{"formula": "cubic Ca6SnGeO2", "sg": "#225", "xc": "PBEsol", "density [g/cm³]": 3.639, "mean distance to the nearest neighbour [Å]": 2.561, "lattice constant a [Å]": 9.460, "mean distance from Sn to its 12 nearest neighbours [Å]": 3.345, "mean distance from Ge to its 12 nearest neighbours [Å]": 3.345}
{"formula": "tetragonal BaIr2P2", "sg": "#139", "case": "selenium-for-phosphorus substitution, substituted fraction x = 1/10", "xc": "PBEsol", "substitution energy [eV]": 0.93}